Calculated properties

Formula	Space group	System	Method	Lattice constant a [Å]	Lattice constant c [Å]	Density [g/cm³]	Mean distance to the nearest neighbour [Å]	Shortest distance from Ga to its first shell of neighbours [Å]	Longest distance from Ga to its first shell of neighbours [Å]
ordered In₀.₂₅Ga₀.₇₅Se	P3m1	+2.4% uniaxial strain along [11-20]	PBE+D3(BJ)	3.838	15.97	5.139	2.513	2.448	2.621